First-principles data

[r²SCAN+rVV10] PbHfO3 (Pnma): density = 9.77 g/cm³, energy above competing phases = 53 meV/atom, cohesive energy = 6.44 eV/atom
[HSE06] cesium gallium oxide CsGaO₂ (Cmce, orthorhombic): theoretical least direct gap = 4.91 eV
[r²SCAN+U] K2Co2O5 (C2/m): density = 3.10 g/cm³
[r²SCAN] Rh4Bi2SbAs (Pm): volume = 19 Å³/atom
[optB86b-vdW] Ti₂AgHg intermetallic (P4/mmm, tetragonal): density = 9.65 g/cm³, energy above competing phases = 93 meV/atom, states at Fermi level = 1.30 per eV per atom
[r²SCAN] palladium titanium fluoride PdTiF₈ (Imm2, orthorhombic): magnetic moment = 0.0 μB/atom
[r²SCAN+rVV10] Hg3IBr5 (Cc): formation energy = -0.5 eV/atom
[the free ion's multiplets] ytterbium vanadium oxide YbVO₄ (F-43m, cubic): free f ion's effective moment at 300 K = 4.5 μB